{"compound": "amorphous SiO2 surface with a coverage of 4.1 OH/nm²", "system": "etch step (*O)Si(OH)3 + H2O(g) + H2O(g) → *OH + H2O(g) + Si(OH)4(g) (H2O breaking the last Si-O back bond, with a second H2O as the proton's relay; once the site has reacted with 2 H2O), four-coordinate Si site, Si-O = 1.62/1.63/1.63/1.63 Å in the initial state, 1.63 Å bond dissociates, 1.45 nm² periodic cell", "method": "HSE06-D3(BJ)//r2SCAN+rVV10", "remark": "not checked against measurements; one patch of a glass that a learned potential made; one site of one small amorphous model; the surface is metastable, as it has a lower form", "co-adsorption energy of both molecules before reaction (negative if bound) [eV]": -1.39, "reaction energy (from the separated reactants to the separated products) [eV]": 0.80, "reaction energy (from the separated reactants to the adsorbed products, before desorption) [eV]": -0.89, "desorption energy of both gaseous products [eV]": 1.69}
{"compound": "Ge(100)-(2×1), with one OH and one H on each dimer, and every OH on the same side of the row", "system": "etch step (*Ge)2(*GeH)Ge(OH) + H2O(g) + H2O(g) → (*Ge)(*GeH)Ge(OH)2 + *GeH + H2O(g) (H2O breaking the Ge-Ge back bond, with a second H2O as the proton's relay), at the Ge that starts bonded to O at 1.80, Ge at 2.44, Ge at 2.45 and Ge at 2.52 Å, whose 2.45 Å bond breaks, 1.28 nm² cell", "method": "RPBE//r2SCAN+rVV10", "remark": "not checked against measurements", "co-adsorption energy of both molecules before reaction (negative if bound) [eV]": -0.53, "reaction energy (from the separated reactants to the separated products) [eV]": 0.70, "reaction energy (from the separated reactants to the adsorbed products, before desorption) [eV]": 0.71, "desorption energy of the gaseous product [eV]": -0.01}
{"compound": "β-Si3N4(0001) with 6.0 × 10¹⁴ OH/cm² and 6.0 × 10¹⁴ NH/cm²", "system": "etch step (*N)Si(OH)3 + H2O(g) + H2O(g) → *NH + H2O(g) + Si(OH)4(g) (H2O breaking the last Si-N back bond, with a second H2O as the proton's relay; once the site has reacted with 2 H2O), A_cell = 1.50 nm²", "method": "HSE06-D3(BJ)//r2SCAN+rVV10 with a ωB97M-V cluster correction", "remark": "not checked against measurements; the reference surface relaxed to a lower form; the surface is metastable, as it has a lower form", "co-adsorption energy of both molecules before reaction (negative if bound) [eV]": -1.10, "reaction energy (from the separated reactants to the separated products) [eV]": 0.00, "reaction energy (from the separated reactants to the adsorbed products, before desorption) [eV]": -1.47, "desorption energy of both gaseous products [eV]": 1.47}
{"compound": "Si(100)-(2×1), with one OH and one H on each dimer, and every OH on the same side of the row", "system": "etch step (*Si)2(*SiH)Si(OH) + HF(g) + H2O(g) → (*Si)2SiF(OH) + *SiH2 + H2O(g) (HF breaking the Si-Si dimer bond, with H2O as the proton's relay), 1.18 nm² cell", "method": "rev-vdW-DF2//r2SCAN+rVV10", "remark": "not checked against measurements; the surface is metastable, as it has a lower form", "co-adsorption energy of both molecules before reaction (negative if bound) [eV]": -1.41}
{"compound": "(2×1) Si0.5Ge0.5(100) with one hydrogen atom chemisorbed on each atom of the surface dimers", "system": "etch step (*Si)GeF3 + HF(g) + H2O(g) → *SiH + GeF4(g) + H2O(g) (HF breaking the last Ge-Si back bond, with H2O as the proton's relay; once the site has reacted with 2 HF), at the germanium atom originally bound to fluorine at 1.73, 1.75 and 1.75 Å and to silicon at 2.39 Å, with the 2.39 Å bond being cleaved, 1.22 nm² slab model", "method": "RPBE//r2SCAN+rVV10", "remark": "not checked against measurements; one random arrangement of the alloy", "co-adsorption energy of both molecules before reaction (negative if bound) [eV]": -0.36}
{"compound": "TiN(111) with a full monolayer of NH in the next-layer N positions", "system": "reaction N-TiCl3* + NH3 + NH3 → N-TiCl2(NH2)* + NH3·HCl (co-reactant's ligand exchange; following N-H* + TiCl4 → N-TiCl3* + HCl; the grafted Ti is bonded to one N and two NH of the surface), in-plane supercell area 0.93 nm²", "method": "r2SCAN+rVV10", "remark": "not checked against measurements", "co-adsorption energy of both molecules before reaction (negative if bound) [eV]": -1.32, "reaction energy (from the separated reactants to the adsorbed products, before desorption) [eV]": -0.63}
{"compound": "GaAs(110) with OH singly bound to each top Ga and H singly bound to each top As", "system": "etch step *Ga + *AsH + HF(g) + H2O(g) → *Ga-F + *AsH-H + H2O(g) (HF splitting its H-F bond over Ga and AsH, with H2O as the proton's relay), 1.35 nm² slab cell", "method": "r2SCAN+rVV10", "remark": "not checked against measurements; the surface is metastable, as it has a lower form", "co-adsorption energy of both molecules before reaction (negative if bound) [eV]": -1.42, "reaction energy (from the separated reactants to the separated products) [eV]": -0.24}